Crystal	Symmetry	Method	Remark	Energy of mixing from CuZn and AuZn in the Pm-3m structure [meV/atom]
Heusler CuAuZn2	Fm-3m	RPBE	doubtful: the cell and its end members may not have kept one structure	1.583